* Pt₂TiO₆ [No. 12]: r2SCAN enthalpy of formation -1.49 eV/atom
* OsAl [No. 221]: a learned potential, Reuss's bound at 300 K, on a structure that the potential relaxed and DFT didn't Reuss-averaged bulk modulus BR at 300 K (ML potential) 238.6 GPa